First-principles data

1. niobium diffusion in bulk face-centered cubic iridium: GGA-PBEsol (remark: the same calculation in r2SCAN missed its lab check) migration energy of the Nb–vacancy pair on Ir sites 2.93 eV